Computed values

potassium hexaboride (Pm3̄m), geometry optimized at the r²SCAN level by LAK + Boltzmann transport with a constant mean free path (remark: not checked against measurements) => transverse ordinary magnetoresistance Δρ/ρ_0 (three-axis mean, B × mean free path = 100 T·nm) 0.24 %, transverse ordinary magnetoresistance Δρ/ρ_0 (three-axis mean, B × mean free path = 1000 T·nm) 13 %, longitudinal orbital magnetoresistance Δρ/ρ at Bℓ = 100 T nm, averaged over three axes 0.12 %, longitudinal orbital magnetoresistance Δρ/ρ at Bℓ = 1000 T nm, averaged over three axes 2.9 %
RhB (P63/mmc) by optB88-vdW//rev-vdW-DF2 (remark: not checked against measurements) => ΔE_f -0.34 eV per atom
dangling bond of Si3≡Si• type near the Si(001)/HfSiO₄ interface, 0.5 Å into the Si from interface 2, the lower (001) face of Si against HfSiO4, total charge +1, reaction: Si-H + H in a bond of the channel → bare Si + H2 by HISS (remark: one path at one site in one model; the H2 is bound to the site; the same calculation in HSE06 missed its lab check) => E_rel of the initial state (ref. neutral DB alone, H₂(g) and one hole at the Si VB edge) -0.61 eV, energy of the transition state with respect to a lone neutral dangling bond, a free H₂ molecule and a hole at the Si VBM 0.27 eV, energy of the reaction end point, taking the isolated charge-neutral dangling bond plus H₂(g) plus a hole at the silicon VBM as zero -0.35 eV
Zr at a Σ = 7 (321)[1̄11] symmetric tilt boundary in BCC Mo, replacing molybdenum 2.3 Å from the grain-boundary plane, one solute atom for every 0.93 nm² by r²SCAN (remark: this method missed its lab check) => segregation energy relative to a substitutional site in bulk Mo (negative = favorable segregation) -0.47 eV
borosilicate glass (Si₃₀B₈O₇₂ model, Si:B = 15:4), reaction B-O + NH3 → B-NH2 + H-O of one molecule with one B-O bond, at one 1.36 Å bond of the attacked BO3 unit, selected for low transition-state energy, the leaving O bridging 1 B and 1 Si at an angle of 141° by r²SCAN on r²SCAN+rVV10 geometries (remark: barely checked against measurements; the glass is a bond-switching model; probably about 0.2 eV too low, to judge by coupled cluster on molecules) => E(TS) − E(free molecule) − E(empty glass) 0.52 eV, reaction barrier measured from the molecule's most stable state beside the bond 1.35 eV
step in which adsorbed WO₂Cl₂ and adsorbed Si react to give adsorbed WO₂Cl and adsorbed SiCl on W(110) by r²SCAN+rVV10//rev-vdW-DF2 (remark: this method puts whole depositions too far uphill; a pose with a barely broken bond is lower) => surface reaction energy ΔE, each adsorbate in its own cell 0.00 eV
dissociation step *RuO(C₆H₆) → *RuO + *C₆H₆ on the (0001) facet of Ru by rev-vdW-DF2 => Ru-C bond length in the transition state (breaking bond) 3.18 angstrom, absolute value of the transition-state imaginary frequency, frozen slab 85 1/cm, net Bader charge of the adsorbate at the transition state -0.82 e, zero-point energy correction to the forward activation energy -0.01 eV
borophosphosilicate glass with three B and two P to 14 Si (modelled as Si28B6P4O75), one HCl molecule, at one cell's lowest site, centred 2.9 Å from the nearest atom of the undisturbed glass, closest contact H to O 1.61 Å by rev-vdW-DF2 on r²SCAN+rVV10 geometries (remark: not checked against measurements; the glass is a bond-switching model; for the intact gas, which may also react with the glass) => solution energy (relative to the free gas, negative if bound) -0.48 eV
[Bi(C₂H₈N₂)(H₂O)₅]³⁺(aq), distorted pentagonal bipyramidal, singlet, ligand bound by 2 amine N; ligand, in any protonation state: ethylenediamine by B3LYP-D4/C-PCM with no outer waters => length of the O–H bond to the most positive H atom 0.973 angstrom, zero-point energy (ZPE) 619.9 kJ mol⁻¹, CN of Bi 7
TS2 structure on the In–O cleavage pathway of In(OH)F(H₂O)-OIn(OH)₂(H₂O) (a molecular model of In₂O₃) reacting with HCl in water, 3 further explicit waters, etchant at 1 mol/L, its parts already together, a path on which the metal first binds the new group; at this point: In-O breaks by B3LYP-D4/C-PCM => length of the In–O bond to the leaving group 2.972 angstrom, absolute value of the imaginary frequency 96 1/cm
La on the Hf sublattice at the 180° domain boundary on (100) in polar orthorhombic HfO₂ (Pca2_1, No. 29), DW type: tetragonal pattern conserved with no polar-layer offset, charge: -1, defect position in nonpolar parent cell: (0, 0, 0), DW area per defect: 51 Å² by r²SCAN+rVV10 => shortest La bond length at the most stable site at the domain wall 2.24 angstrom, q_Bader(La) at the most stable domain-wall site 2.14 e, distance from La to its nearest bonded neighbor in the preferred domain 2.21 angstrom, AIM charge of La (Bader partitioning) in the domain of lowest energy 2.14 e
one Re atom on free-standing monolayer graphene with a pore from four removed atoms (one C and its three nearest neighbours) edged by 6 atoms each bearing one H by RPBE on r²SCAN+rVV10 geometries (remark: the same calculation in r2SCAN+rVV10 missed its lab check; a lower state that displaces an atom of the sheet isn't counted) => energy of the most strongly bound site measured from the adatom state on the pristine sheet -1.83 eV
gaseous Co(tmeda)Cl2, 10 Pa in 100 Pa of N2, tmeda: tetramethylethylenediamine by unimolecular rate theory on ωB97M(2)//PBE0-D3(BJ) (remark: the same calculation in ωB97M-V missed its lab check on main-group rates) => log k upper limit (base 10, k in s⁻¹) for total one-step unimolecular decomposition at 100 °C -12.8, log k upper limit (base 10, k in s⁻¹) for total one-step unimolecular decomposition at 200 °C -6.2, log k upper limit (base 10, k in s⁻¹) for total one-step unimolecular decomposition at 300 °C -1.9, log k upper limit (base 10, k in s⁻¹) for total one-step unimolecular decomposition at 400 °C 1.1, lower bound on the temperature at which the total one-step unimolecular decomposition rate reaches 0.01 s⁻¹ 295 °C
reaction Ir(MeCp)(cod)* + O* → Ir(cyclo[C(CH2)CHCHCHCH])(cod)* + OH* on Ir(111), cod: 1,5-cyclooctadiene by RPBE//rev-vdW-DF2 (remark: this method puts whole depositions too far uphill) => surface reaction energy ΔE, each adsorbate in its own cell -1.27 eV
stack of bottom (110) BCC Mo, 2 monolayers of (0001) HCP Ru and top (110) BCC Mo, bottom layer first, near-coincidence cell with 14, 15 and 14 surface unit cells, strain no more than 1.8%, twist angles between neighbouring crystals' close-packed directions θ_1 = 11°, θ_2 = 11° by r²SCAN (remark: an idealized interface; a layer is distorted or partly rebuilt) => areal Bader charge density of the bottom Mo 3.3 e/nm², areal Bader charge density of the Ru -6.7 e/nm², top Mo net Bader charge per unit interface area 3.3 e/nm²
magnesia, substitutional Zr on the Mg site (Zr_Mg), charge +2, atom: Mg with 6 O at 2.04 to 2.17 Å, 3.1 Å from the defect by r²SCAN => Mg Bader charge q (ground state) 1.67 e, Δq_Bader(Mg) relative to the pristine bulk 0.00 e
LaRu₂Si₂ (I4/mmm), geometry optimized at the r²SCAN level by r²SCAN => ⟨v_F⟩ 6.02 ×10⁵ m/s
a shorted capacitor of polar (Pca21) ZrO2 (111) between N-ended WN(0001) electrodes, 6 cation planes thick, NiAs-type WN strained to fit the film, abrupt single-domain model, polarization counted from cubic fluorite by PBEsol with a finer k-mesh on r²SCAN+rVV10 geometries (remark: the same calculation in HSE06 missed its lab check; an electrode reconstructed) => n-type SBH (polarization away from the interface) 3.15 eV, Φ_n (P pointing toward the interface) 2.32 eV, hole barrier Φ_h at the interface with negative bound polarization charge 0.58 eV, hole SBH at the interface on the head side of the polarization vector 1.41 eV
GaN in the flat-layer P6_3/mmc-type hexagonal structure (planarity imposed), with Ca on 16.7% and Ti on 16.7% of cation sites, fully relaxed, single Ga₃₂Ca₈Ti₈N₄₈ SQS by HSE06 on r²SCAN+rVV10 geometries (remark: not checked against measurements) => VBM relative to wurtzite, aligned at the anions 0.24 eV, conduction band edge position relative to the wurtzite conduction band edge, aligned at the anions -0.37 eV
indium(III) phosphide, substitutional Cl on the P site (Cl_P), defect charge +2, carrier-phonon scattering not included by r²SCAN + T-matrix and Boltzmann transport (remark: this method missed its lab check on dopants that give free carriers; the defect's scattering is probably a little low) => κ_lat(300 K) at a defect concentration of 1×10¹⁷ cm⁻³ 63.6 W/(m·K), phonon heat conductivity for 1 × 10¹⁸ defects per cubic centimetre at 300 K 59.1 W/(m·K), k_L (300 K, defect conc. 1e19 cm⁻³) 41.4 W/(m·K), κ_latt(300 K) at a defect concentration of 1×10²⁰ cm⁻³ 20.4 W/(m·K), 300 K lattice thermal conductivity at a defect density of 1E21 cm-3 8.94 W/(m·K)
hydrogenated amorphous silicon carbonitride (SiCN:H) with 39% H (modelled as Si36N22C28H54), reaction Si-H + H2 → Si-H + H2 of one molecule with one Si-H bond, at one 1.5 Å bond picked as typical, with the attacked Si bonded to 1 H, 1 N and 2 C, and the leaving H to 1 Si, with the molecule beside it, before it reacts by r²SCAN+rVV10 (remark: the glass is a bond-switching model) => Bader effective charge of the Si being attacked 2.83 e, AIM charge on the departing hydrogen atom -0.68 e, net Bader charge on the reacting molecule's attacking H -0.01 e, QTAIM charge of the transferred H atom 0.00 e
gaseous W(CO)4(NH3), name: amminetetracarbonyltungsten by ωB97M-V//ωB97X-D3(BJ) (remark: not checked against measurements; far from the other functionals) => IE_ad 7.06 eV
the gas-phase dissociation CF3SO3H → CF2SO2OH + F, parent molecule: trifluoromethanesulfonic acid by r²SCAN-D4//ωB97X-D3(BJ) (remark: not checked against measurements) => D_0 5.09 eV
Ga vacancy with added 2 H near the interface of amorphous Al₂O₃ on amorphous InGa₃Zn₂O₈, d_int = 2.2 Å (in a-InGa₃Zn₂O₈, from interface #1) by r²SCAN (remark: one site in one model; the defect moves or rebonds away from this site; not checked against measurements) => dissociation energy into 2 separate interstitial H atoms 5.5 Å into amorphous InGa₃Zn₂O₈ (positive if bound), Fermi level at midgap in amorphous InGa₃Zn₂O₈ 0.93 eV, energy gained by binding 2 separate interstitial H atoms from 5.5 Å into a-InGa₃Zn₂O₈ (positive if bound), E_F at the bottom of the a-InGa₃Zn₂O₈ conduction band 0.93 eV
RhSi(011) surface process RhH(PF₃)₄* + H* → Rh(PF₃)₄* + H₂* (terminating layer Si, MnP-type crystal, axis order b < a < c) by optB88-vdW//rev-vdW-DF2 (remark: the same calculation in rev-vdW-DF2 missed its lab check) => ΔE‡ from the separately adsorbed reactants 0.56 eV
a 6-atom Au cluster on Ti(0001), lowest heaped or upright form by GGA-PBEsol (remark: the program warned about an electronic state; the slab's magnetism may be an artefact) => closest Au···Au contact within the cluster 2.77 angstrom, nearest-neighbor distance to a surface Ti atom 2.55 angstrom, total Hirshfeld spin moment of the cluster 0.0 Bohr magnetons, cluster/support interaction energy with the isolated cluster kept at its adsorbed geometry (positive for attraction) 17.21 eV
low-density amorphous structure of InGaZnO₄ at 5.24 grams per cubic centimetre, O atom (neighbours Ga at 1.90 Å (which has 4 O), Ga at 1.96 Å (3 O), Ga at 1.99 Å (4 O); 2.03 Å from the defect) at an O vacancy (charge 0; the missing O was bonded to 2 Ga and 1 Zn; nearest metals Ga at 1.7 Å, Ga at 1.8 Å, Zn at 1.9 Å, Zn at 2.9 Å and Zn at 3.6 Å) by HSE06 ΔSCF on r²SCAN geometries (remark: not checked against measurements; a learned potential made the glass) => O 1s core-level shift (CLS) from the mean O binding energy in the pristine film 0.48 eV
aqueous cleavage of the Si-O bond of SiF-O at a corner of the cube Si8O12, whose other corners bear H (a cluster model of SiO2) by water, extra explicit H2O: 3, medium: pure water, mechanism: associative by ωB97M-V/C-PCM//B3LYP-D4 (remark: this method missed its lab check; the change with temperature is unreliable) => common logarithm of the transition-state theory (TST) rate per bond per second in pure water at 80 °C 1.4, common logarithm of the transition-state theory (TST) rate per bond per second in pure water at 160 °C 1.9
non-crystalline In–Ga–Zn oxide with [In]:[Ga]:[Zn] = 1:1:4, Zn atom (bonded to 4 O; 3.44 Å from the defect) at an O vacancy holding one H (charge -1; as H on metal; the missing O was bonded to 4 Zn; nearest metals Zn at 1.9 Å, Zn at 2.1 Å, Zn at 2.1 Å, Zn at 2.8 Å and Zn at 3.0 Å) by r²SCAN (remark: such values missed their lab check; a learned potential made the glass; it may ionize in a larger cell; metals trap two of the electrons, and in HSE06 such forms are almost never as stable as charge +1) => ⁶⁷Zn C_Q 24.3 MHz, η_Q 0.74
SiH3(NMe2) adsorbed on bare In0.5Ga0.5As(110), molecular adsorption, coverage 0.69 nm⁻² by rev-vdW-DF2//r²SCAN+rVV10 (remark: the same calculation in r2SCAN+rVV10 missed its lab check; the alloy is an ordered stand-in) => adsorption energy (negative if bound) -0.79 eV
fluorinated monoclinic ZrO2(-111), with 18.0 F per nm², reaction Zr(C2H5)* + 3 F* → Zr vacancy + ZrF3(C2H5)(g) at a top Zr atom (originally bonded to already come out onto the surface, 6.4 Å from its site, and has 6 F), in a rebuilt form of the surface, 1.33 nm² cell by RPBE//r²SCAN+rVV10 (remark: not checked against measurements; includes a rearrangement of the surface; the surface has many rebuilt forms, and lower ones may exist; the surface is metastable, as it has a lower form) => E_des of the etch product -1.15 eV
H scission step SiHOC(CH₃)(CHC(CH₃)(O))* → SiOC(CH₃)(CHC(CH₃)(O))* + H* on the Si termination of CoSi₂(111) by r²SCAN+rVV10//rev-vdW-DF2 (remark: the same calculation in rev-vdW-DF2 missed its lab check) => activation barrier relative to the adsorbed reactant 1.12 eV